Crystal & Symmetry & System & Method & Remark & Net moment [μB/atom] & observed \\
\hline
CrBiCl$_6$ & C2, #5 & spins up-up-down & LDA & - & 0.12 & - \\
SnCr$_2$MnO$_6$ & R3, #146 & - & r²SCAN & - & 0.10 & - \\
VKCs$_2$Br$_6$ & Fm-3m, #225 & on the lattice of Cs2KVCl6 & r²SCAN & - & 0.20 & - \\
IrBa$_2$O$_4$ & P4/mmm, #123 & - & r²SCAN & - & 0.00 & - \\
TiFeCo4 & F-43m & - & GGA-PBEsol & - & 1.21 & - \\
Pt$_2$Co & I4/mmm, #139 & on the lattice of CoCu2 & r²SCAN & - & 0.80 & - \\
Fe$_3$B & I-42m, #121 & +3% biaxial strain in the (001) plane, other dimensions held & r²SCAN & - & 1.78 & - \\
CoFe$_2$Pt$_3$ & Pmm2, #25 & - & WC & - & 1.43 & - \\
ZnNiFe$_2$P & P4/mmm, #123 & - & GGA-PBEsol & not the ground state & 0.78 & - \\
FeB & Pnma, #62 & spins ferromagnetic & r²SCAN & - & 0.89 & FeB (FeB type, Pnma): saturation moment per atom 0.56 μB (bulk magnetic measurements) \\
AlNiPt$_2$Co$_2$ & C2/m, #12 & -1.5% uniaxial strain along [001] & r²SCAN & doubtful: the cells may be in different spin or electronic states, so their differences needn't come from the stated change & 0.71 & - \\
PtVTiS$_6$ & Cm, #8 & - & LDA & - & 0.11 & - \\
Ni$_6$Pt$_2$Fe$_6$CoCr & Cm, #8 & - & HISS & - & 1.57 & - \\
Ru2Ir9Co & P4/mmm & at 1.5 GPa & r²SCAN & - & 0.18 & - \\
In$_2$Fe & Fddd, #70 & - & r²SCAN & not the ground state & 0.78 & - \\
Cd$_4$CoIrBa$_2$ & Amm2, #38 & - & GGA-PBEsol & - & 0.12 & - \\
Pd$_2$Co & Immm, #71 & - & MS-B86bl & - & 0.89 & - \\
Mn2FeIr2CoAl2 & P-4m2 & - & r²SCAN & - & 1.39 & - \\
OsMnBaO$_6$ & P-31c, #163 & - & HSE & - & 0.33 & - \\
AlFe$_3$ & Fm-3m, #225 & - & r²SCAN & - & 1.87 & saturation moment per atom 1.3 μB \\
Pt$_4$UB & P6/mmm, #191 & +1% biaxial strain in the (11-20) plane & r²SCAN & doubtful: the cells may be in different spin or electronic states, so their differences needn't come from the stated change & 0.44 & - \\
TiCr2AlC2 & P63/mmc & - & r²SCAN & - & 0.61 & - \\
CuAgPtCo & Pmm2, #25 & - & r2SCAN+rVV10 & - & 0.56 & - \\
BaYb2NiO5 & Immm & +1.5% uniaxial strain along [001], other dimensions held & HSE & 4f moments left out & 0.22 & - \\
InCu$_2$AuCo$_2$ & P3m1, #156 & at 8 GPa & LDA & - & 0.28 & - \\
C$_{10}$H$_{12}$Br$_2$CuN$_4$O$_2$ & P-1, #2 & at 1 GPa & rVV10 & - & 0.03 & - \\
PtFe$_3$O & Pm-3m, #221 & spins 120° order & vdW-DF2 & - & 0.00 & - \\
MnFe$_5$Si$_2$ & P-4m2, #115 & - & GGA-PBEsol & - & 0.88 & - \\
Sn$_2$Mn$_2$Lu & I4/mmm, #139 & - & MS-PBEl & not the ground state & 0.98 & - \\
WCuO$_3$F$_2$ & P2$_1$/m, #11 & at 8 GPa & r²SCAN & - & 0.14 & - \\
Mn3CoIn4 & P4/mmm & - & r²SCAN & - & 1.50 & - \\
Au$_2$NiCo$_3$Mn$_2$N & Fmm2, #42 & -2.25% biaxial strain in the (001) plane & r²SCAN & - & 1.40 & - \\